1. hexagonal BN, complex formed by C incorporated on the B sublattice and a vacancy on the B sublattice, at the measured lattice, charge 0, spin 1, about Cs symmetry, nucleus: B with 3 N at 1.40 to 1.46 Å, 1.4 Å from the atom with the most spin: HSE06 (remark: not fully relaxed; in a test radical the isotropic part was over 25% off the all-electron value) smallest-magnitude principal value of the ¹¹B hyperfine tensor 2.50 MHz, principal ¹¹B hyperfine coupling constant with the second-largest absolute value -6.53 MHz, largest-magnitude principal value of the ¹¹B hyperfine tensor -9.11 MHz, core polarisation term of the ¹¹B isotropic HFCC 0.65 MHz